We ran PBE+D3(BJ) on zinc-blende CdSe (remark: doubtful) and found that its average ε∞ is 8.159 and its mean long-wavelength refractive index is 2.856. In experiments on CdSe (P63mc), the electronic permittivity is 6 and the refractive index is 2.5 (single crystal, at 10000 nm).
We ran PBE on CdHg2Te3 (C2, monoclinic) (ε_[100] = +1.5%, uniaxial) (remark: doubtful) and found that its average ε∞ is 11.96 and its mean long-wavelength refractive index is 3.458.
We ran PBEsol on rutile-type CaBr2 (P42/mnm) and found that its average ε∞ is 3.246, its mean long-wavelength refractive index is 1.802 and its ne − no is 0.028.
We ran PBEsol on CaZn2P2 (P-3m1, trigonal) (under biaxial strain of +2% in the (0001) plane) (remark: doubtful) and found that its average ε∞ is 11.49 and its mean long-wavelength refractive index is 3.390.
When SrCaNCl (R3m, rhombohedral) (under biaxial strain of +1.2% in the (0001) plane) is calculated with r2SCAN, the average ε∞ is 4.273.
When CdS (P63mc, hexagonal) is calculated with PBEsol (remark: doubtful), the average ε∞ is 6.394 and the mean long-wavelength refractive index is 2.529. Measurements on CdS (wurtzite, P63mc) find an electronic permittivity of 5.32 (298 K) and a refractive index of 2.529.
We ran PBE on InAl5Sb6 (P31m, trigonal) (remark: doubtful) and found that its average ε∞ is 12.55 and its mean long-wavelength refractive index is 3.542.
When MgZn3O4 (Amm2, orthorhombic) (ε_[010] = -2%, uniaxial) is calculated with PBE (remark: doubtful), the average ε∞ is 4.189 and the mean long-wavelength refractive index is 2.047.
We ran PBE+D2 on rock-salt LiCl (Fm-3m, cubic) and found that its average ε∞ is 3.018, its mean long-wavelength refractive index is 1.737 and its ne − no is 0.000. Experimentally, LiCl (Fm-3m) has an electronic permittivity of 2.75 and a refractive index of 1.662 (at 589 nm, 298 K).
When In2YAlN4 (P3m1) is calculated with PBE (remark: doubtful), the average ε∞ is 7.602.
We ran PBE on niningerite (MgS) (pressure: 2.5 GPa) and found that its average ε∞ is 5.373, its mean long-wavelength refractive index is 2.318 and its ne − no is 0.000. In the lab, MgS (Fm-3m) at ambient pressure shows a refractive index of 2.268 (at 589 nm, 298 K). In the lab, MgS (rock salt, Fm-3m) at ambient pressure shows an electronic permittivity of 5.1.
We ran PBE on Al5NP4 (Imm2, orthorhombic) (remark: doubtful) and found that its average ε∞ is 8.444.